First-principles data

| compound | symmetry | method | result |
|---|---|---|---|
| θ-TaN | P-6m2 | r²SCAN | first-neighbor distance r(Ta–N) 2.23 Å |
| Nb₂CuSb₃ | P4̄m2, #115 | r²SCAN | formation energy per atom -0.2 eV/atom |
| C₁₂H₁₀FN₃O | P2₁, #4 | r2SCAN+rVV10 | average C Bader charge 0.09 e; average H Bader charge 0.13 e; average O Bader charge -0.64 e; average N Bader charge -0.32 e; average F Bader charge -0.70 e |
| La₃Pd₂Au | R3̄c, #167 | r²SCAN | 450 nm reflectance 41 %; 550 nm reflectance 54 %; 633 nm reflectance 65 %; 650 nm reflectance 65 % |
| TaNb₁₂Ir₃ | Pmmm, #47 | r²SCAN | imaginary dielectric function ε_2 (interband only) at 0.5 eV 108; imaginary dielectric function ε_2 (interband only) at 0.75 eV 82; imaginary dielectric function ε_2 (interband only) at 1 eV 67; imaginary dielectric function ε_2 (interband only) at 1.25 eV 53; imaginary dielectric function ε_2 (interband only) at 1.5 eV 45; imaginary dielectric function ε_2 (interband only) at 2 eV 37 |
| Th₈In | I4/mmm, #139 | r²SCAN | thorium 6d occupation number per atom 2.9; E_F-referenced center of mass of the occupied Th 6d partial DOS -1.48 eV; thorium 5f occupation number per atom 0.4; E_F-referenced center of mass of the occupied Th 5f partial DOS -0.83 eV; indium 5s occupation number per atom 1.1; E_F-referenced center of mass of the occupied In 5s partial DOS -5.66 eV |
| SrAlGe3 | I4mm | r²SCAN | incompressibility 63 GPa |
| Sc₂MgPd₉ | P4/mmm, #123 | r²SCAN | modulus of the magnesium nuclear quadrupole coupling e²Qq/h 0.556 MHz; highest NQR transition frequency for Mg 0.167 MHz |
| Y₂Ni₄InGe₃ | P4̄m2, #115 | r²SCAN | 400–700 nm absorption cross section per volume of a sphere in water in the small-particle limit 22 μm²/μm³; 700–1350 nm absorption cross section per volume of a sphere in water in the small-particle limit 7.6 μm²/μm³ |
| K3Na2SnP3 | Cmce | r2SCAN+rVV10 | average K Bader charge 0.76 e; average Na Bader charge 0.79 e; average Sn Bader charge 0.81 e; average P Bader charge -1.56 e |
| Ca₆Si₂NF | Fm3̄m, #225 | r2SCAN shifted to the HSE06 gap | zero-frequency electronic refractive index 3.54; optical permittivity ε_opt 12.6; 589 nm refractive index 3.41; photon energy at which the direct absorption coefficient reaches 1 μm⁻¹ 0.67 eV; theoretical absorption threshold measured from the band-gap energy 0.00 eV; photon energy at which the direct absorption coefficient reaches 10 μm⁻¹ 1.25 eV |
| Na2CoS2 | Ibam | r²SCAN | E_hull 1 meV/atom; E_coh 3.54 eV/atom; density 2.78 g/cm³ |
| Sr₅CaO₆ | C2/m, #12 | r²SCAN | oxygen 2p occupation number per atom 5.4; mean energy of the filled oxygen 2p states measured from the valence band edge -0.80 eV |
| Ti₂VB₆ | P6/mmm, #191 | r²SCAN | ρλ along the worst axis 10.2 ×10⁻¹⁶ Ω m² |
| NbHTe2 | R3m | r2SCAN+rVV10 | V/N 21 Å3/atom |
| CoSbAsO6 | P-31c | r2SCAN+U | formation energy per atom -1.5 eV/atom |